* 8-formula-unit SrTiO3 perovskite supercell with 1 Ba substituted for Sr and 1 Hf for Ti, one quasi-random cell, stress-free, space group R3, pseudocubic axes a ≤ b ≤ c: r2SCAN+rVV10 (remark: not checked against measurements; omits the quantum motion that keeps real SrTiO3 non-polar; includes local shifts around the defects) mean Ti polar displacement ⟨u_a⟩ 0.068 Å, mean Ti polar displacement ⟨u_b⟩ 0.068 Å, average polar shift of Ti in the c direction 0.068 Å